Relaxed structures from a DFT study of NH2 adsorbed on GaAs(100)-(2×2), ending in As-S pairs

They can include metastable forms and reference structures, such as a clean host or a free molecule. Learned potentials proposed many of the starting structures, and made any amorphous part.

A slab (As36Ga32H6NS4, net moment 1 μB), relaxed in r2SCAN+rVV10 with the first 36 atoms held:
79
Lattice="11.2952 0 0 0 11.2952 0 0 0 30" pbc="T T F"
H 3.928 4 5
H 10.191 4.471 5
H 9.575 9.648 5
H 4.544 10.119 5
As 6.583 0.917 6.046
As 1.889 1.906 6.046
As 0.935 6.565 6.046
As 7.536 7.554 6.046
As 3.643 3.648 6.442
As 10.476 4.823 6.442
As 9.291 9.296 6.442
As 4.828 10.471 6.442
Ga 2.82 0.202 7.57
Ga 5.652 2.622 7.57
Ga 0.201 2.829 7.589
Ga 2.623 5.642 7.589
Ga 8.467 5.849 7.57
Ga 0.004 8.27 7.57
Ga 5.848 8.477 7.589
Ga 8.271 11.29 7.589
As 9.883 1.412 8.9
As 7.059 4.236 8.859
As 4.236 7.059 8.9
As 1.412 9.883 8.859
As 4.236 1.412 9.121
As 9.883 7.059 9.121
As 1.412 4.236 9.159
As 7.059 9.883 9.159
Ga 0 0 10.432
Ga 5.648 0 10.432
Ga 2.824 2.824 10.432
Ga 8.471 2.824 10.432
Ga 0 5.648 10.432
Ga 5.648 5.648 10.432
Ga 2.824 8.471 10.432
Ga 8.471 8.471 10.432
As 1.46 1.355 11.839
As 7.02 1.445 11.838
As 4.291 4.204 11.849
As 9.813 4.296 11.834
As 7.1 7.009 11.842
As 1.392 7.106 11.85
As 9.928 9.834 11.842
As 4.183 9.925 11.863
Ga 11.272 2.828 13.063
Ga 2.893 5.698 13.146
Ga 5.66 8.469 13.122
Ga 8.455 11.264 13.123
Ga 5.638 2.802 13.374
Ga 8.455 5.648 13.404
Ga 0.027 8.495 13.383
Ga 2.803 11.278 13.431
As 9.874 1.417 14.4
As 1.408 4.25 14.371
As 7.034 9.875 14.492
As 4.258 7.138 14.552
As 4.237 1.417 14.886
As 7.062 4.18 14.874
As 9.915 7.061 14.853
As 1.383 9.879 14.921
Ga 11.195 0.258 16.039
Ga 2.533 2.877 15.995
Ga 0.228 5.543 16.026
Ga 5.39 5.604 16.002
Ga 8.569 2.561 16.06
Ga 8.406 8.635 16.065
Ga 2.966 8.391 16.203
Ga 5.742 11.118 16.157
S 10.414 3.7 17.195
S 3.578 4.71 17.228
S 9.378 10.505 17.238
S 4.459 9.659 17.402
As 7.655 0.789 17.574
As 0.77 2.046 17.555
As 1.992 6.444 17.566
N 6.324 6.298 17.671
H 7.036 5.597 17.879
As 7.211 8.035 18.097
H 5.628 6.191 18.41

A slab (As36Ga32H6NS4, net moment 1 μB), relaxed in r2SCAN+rVV10 with the first 36 atoms held:
79
Lattice="11.2952 0 0 0 11.2952 0 0 0 30" pbc="T T F"
H 3.928 4 5
H 10.191 4.471 5
H 9.575 9.648 5
H 4.544 10.119 5
As 6.583 0.917 6.046
As 1.889 1.906 6.046
As 0.935 6.565 6.046
As 7.536 7.554 6.046
As 3.643 3.648 6.442
As 10.476 4.823 6.442
As 9.291 9.296 6.442
As 4.828 10.471 6.442
Ga 2.82 0.202 7.57
Ga 5.652 2.622 7.57
Ga 0.201 2.829 7.589
Ga 2.623 5.642 7.589
Ga 8.467 5.849 7.57
Ga 0.004 8.27 7.57
Ga 5.848 8.477 7.589
Ga 8.271 11.29 7.589
As 9.883 1.412 8.9
As 7.059 4.236 8.859
As 4.236 7.059 8.9
As 1.412 9.883 8.859
As 4.236 1.412 9.121
As 9.883 7.059 9.121
As 1.412 4.236 9.159
As 7.059 9.883 9.159
Ga 0 0 10.432
Ga 5.648 0 10.432
Ga 2.824 2.824 10.432
Ga 8.471 2.824 10.432
Ga 0 5.648 10.432
Ga 5.648 5.648 10.432
Ga 2.824 8.471 10.432
Ga 8.471 8.471 10.432
As 1.459 1.357 11.842
As 7.02 1.447 11.837
As 4.293 4.198 11.846
As 9.82 4.29 11.841
As 7.106 7.004 11.846
As 1.384 7.107 11.838
As 9.929 9.834 11.845
As 4.178 9.933 11.856
Ga 11.274 2.82 13.083
Ga 2.871 5.683 13.124
Ga 5.639 8.457 13.105
Ga 8.46 11.272 13.123
Ga 5.649 2.811 13.382
Ga 8.458 5.633 13.419
Ga 0.037 8.497 13.383
Ga 2.805 11.286 13.435
As 9.874 1.409 14.422
As 1.413 4.245 14.387
As 4.227 7.123 14.504
As 6.998 9.893 14.47
As 4.242 1.428 14.887
As 7.068 4.174 14.89
As 9.942 7.05 14.853
As 1.394 9.875 14.924
Ga 11.203 0.24 16.049
Ga 2.581 2.915 16.022
Ga 5.463 5.706 15.999
Ga 8.407 8.651 15.974
Ga 8.578 2.567 16.084
Ga 0.256 5.54 16.057
Ga 2.987 8.385 16.187
Ga 5.734 11.132 16.161
S 10.441 3.687 17.224
S 3.666 4.764 17.243
S 9.344 10.44 17.242
As 6.863 7.262 17.399
S 4.5 9.63 17.384
As 7.654 0.769 17.58
As 0.798 2.038 17.561
As 2.039 6.454 17.578
N 8.072 6.063 18.113
H 7.684 5.281 18.627
H 8.863 6.454 18.609
